Calculated properties

HfTiV4Mo2N4 in Pmm2, 1 + 1 superlattice
functional: r2SCAN meta-GGA
mean bond length at the Hf site for 3-fold coordination: 2.103 Å